First-principles data

Crystal; Space group; Functional; Remark; Enthalpy of formation [eV/atom]
Li2Pd7Pt7; C2, #5; GGA-PBEsol; -; -0.2
FIn2; P-3m1, #164; DFT-LDA; doubtful: it includes the strain energy of another functional's geometry; -1.0